Task: estimate the r2SCAN meta-GGA result for CaCuF4 in I4/mcm.
Answer: Vzz at the Ca nucleus 1.41 ×10²¹ V/m², quadrupole asymmetry parameter for calcium 0.00, size of the Ca NMR quadrupolar coupling CQ 1.39 MHz, highest-frequency Ca NQR line 0.299 MHz, Vzz at the Cu nucleus -14.3 ×10²¹ V/m² and quadrupole asymmetry parameter for copper 0.03

Task: estimate the r2SCAN meta-GGA result for NaLiPd2F6 in R3.
Answer: electron effective mass mn* (density of states) 7.5 m0, effective conduction band density of states (300 K) 5.1e+20 cm⁻³, ΔE to next CB (same spin) 0.10 eV, separation between Ec↑ and Ec↓ 0.09 eV, hole eff. mass 15 m0 and mdh* 16 m0

Task: estimate the r2SCAN+rVV10 result for C2H11N9O8 in Cc.
Answer: number of electrons in occupied 2p states per N atom 3.2 and VBM-referenced center of mass of the occupied N 2p partial DOS -5.61 eV

Q: What does r2SCAN meta-GGA give for Sr2PtZn3Sn4 in P-4m2?
A: The mean imaginary dielectric constant ε₂ due to interband transitions at wavelengths of 800 to 2500 nm is 32.